Simulation summary

Compound  Symmetry  Case  Method  Result
PtSi<sub>64</sub>  R-3m, #166  H interstitial defect  the study of a defect (r2SCAN, against HSE06's band edges)  E<sub>form</sub> (mid-gap Fermi level, growth conditions favoring the defect) 1.37 eV
CuCdAlS<sub>3</sub>  Cm, #8  vanadium-for-Al substitution  the study of a defect (r2SCAN, against HSE06's band edges)  E<sub>form</sub> (mid-gap Fermi level, growth conditions favoring the defect) 0.55 eV
Hf<sub>3</sub>GeO<sub>8</sub>  I-42m, #121  Na interstitial defect  the study of a defect (r2SCAN, against HSE06's band edges)  E<sub>form</sub> (mid-gap Fermi level, growth conditions favoring the defect) 3.30 eV; interstitial E<sub>f</sub> at E<sub>F</sub> = E<sub>g</sub>/2 (elemental chemical potential) 1.54 eV
Zn3TeSe2  Cc  Ge on Se's site  the study of a defect (r2SCAN+rVV10, against HSE06's band edges, with one trapped carrier's self-interaction removed)  E<sub>form</sub> (mid-gap Fermi level, growth conditions favoring the defect) 1.92 eV; formation energy of the defect on its preferred site (Fermi level at midgap, most favourable chemical potentials) 1.92 eV
cinnabar (HgS)  -  Mg interstitial defect  the study of a defect (r2SCAN+rVV10, against HSE06's band edges)  E<sub>form</sub> (mid-gap Fermi level, growth conditions favoring the defect) 1.67 eV; interstitial E<sub>f</sub> at E<sub>F</sub> = E<sub>g</sub>/2 (elemental chemical potential) -1.24 eV
ordered In<sub>0.875</sub>Al<sub>0.125</sub>As  F-43m, #216  Ag-for-Al substitution  the study of a defect (r2SCAN+rVV10, against HSE06's band edges)  E<sub>form</sub> (mid-gap Fermi level, growth conditions favoring the defect) 1.56 eV; formation energy of the defect on its preferred site (Fermi level at midgap, most favourable chemical potentials) 1.56 eV
SiTeS  P2<sub>1</sub>/c, #14  In-for-Si substitution  the study of a defect (r2SCAN+rVV10, against HSE06's band edges, with one trapped carrier's self-interaction removed)  E<sub>form</sub> (mid-gap Fermi level, growth conditions favoring the defect) 1.10 eV
monoclinic GeP  C2/m  interstitial N  the study of a defect (r2SCAN+rVV10, against HSE06's band edges)  E<sub>form</sub> (mid-gap Fermi level, growth conditions favoring the defect) 2.28 eV; interstitial E<sub>f</sub> at E<sub>F</sub> = E<sub>g</sub>/2 (elemental chemical potential) 1.25 eV